DFT results

With BLYP, we obtain for CsCl-type MgAu an electronic DOS in a window of about ±0.2 eV centered on the Fermi energy of 0.285 states/eV per atom and a mean carrier speed at the Fermi energy of 13.71 10⁵ m/s.
With LDA, we obtain for an ultrathin sheet of ZnGe$_{2}$O$_{3}$ an ionization potential of 4.85 eV.